First-principles data

4H-SiC(0001), with one OH on each top Si atom, Hf atom (bonded to 4 Br, and to 3 O of the surface) of intact adsorbed HfBr4, coverage 1.02 per nm² by HSE06 ΔSCF on r2SCAN+rVV10 geometries (remark: not checked against measurements; an idealized termination; less sure for a transition metal in a compound) → Hf 4f7/2 XPS peak shift in binding energy, referenced to Hf with 4 bonded Br neighbours in HfBr4 vapour -2.06 eV
amorphous indium gallium oxide with an atomic In:Ga ratio of 1:2, O atom (bonded to 2 In and 1 Ga; 3.75 Å from the defect) at an O vacancy holding two H (charge +2; as one H on metal and a hydroxyl; the missing O was bonded to 1 In and 2 Ga; nearest metals Ga at 1.8 Å, In at 2.1 Å, Ga at 2.2 Å, In at 3.3 Å and Ga at 3.6 Å) by r²SCAN (remark: not checked against measurements; a learned potential made the glass; the structure isn't a minimum in HSE06; without the cell's charged background, about 0.2 eV higher per unit of positive charge; with the core hole its sign may differ) → initial-state oxygen 1s core-electron binding energy minus its mean value in the film without defects -0.33 eV, defect-induced initial-state shift in the O 1s binding energy of the same atom 0.11 eV
amorphous InGaZnO4 quenched at 3 K/ps, O atom (bonded to 1 In, 2 Ga and 1 Zn; to 1 In, 1 Ga and 1 Zn without the defect; 3.43 Å from the defect) at an O vacancy (charge +2; the missing O was bonded to 3 In; nearest metals In at 2.2 Å, In at 2.3 Å, In at 2.4 Å, Zn at 2.8 Å and Ga at 3.4 Å) by HSE06 on r2SCAN geometries (remark: such values missed their lab check; a learned potential made the glass; includes a lasting rearrangement of the glass) → C_Q (e²qQ/h) of ¹⁷O 3.14 MHz
CNH(a) → CN(a) + H(a) on the Cu(111) facet by harmonic transition-state theory on r2SCAN+rVV10//rev-vdW-DF2 (remark: the same calculation in rev-vdW-DF2 missed its lab check on barriers) → log10 k_fwd (s⁻¹) at 200 °C 5.0, log10 k_fwd (s⁻¹) at 300 °C 6.4, log10 k_fwd (s⁻¹) at 400 °C 7.3, log10 of the reverse reaction rate per site in s⁻¹ at unit coverages and 300 °C 2.7